Simulation summary

- FeIrPtGa [F-43m]: HSE06 hybrid DFT magnetic moment 0.96 μB per atom
- MoZrTi2O8 [P422], external pressure of 3 GPa: HSE06 hybrid DFT magnetic moment 0.17 μB per atom